Simulation summary

- intermetallic Co9AgCu2 in P-1, -1.5% biaxial strain in the (001) plane: DFT (PBEsol) density of states within about 0.4 eV of the Fermi level 1.181 states/eV per atom, spin polarisation near the Fermi level -71.83 %, largest spin moment on one atom 1.716 μB, energy relative to the unstrained cell 4.463 meV/atom, mean in-plane stress, positive in tension -4.450 GPa
- cobalt aluminum silicide (Co2AlSi) in Fm-3m, spins ferromagnetic: rVV10 density of states within about 0.4 eV of the Fermi level 0.416 states/eV per atom, spin polarisation near the Fermi level 28.47 %, shear modulus (Hill average) 101.8 GPa, Young's modulus (Hill average) 261.3 GPa, elastic constant C11 303.6 GPa, elastic constant C12 149.3 GPa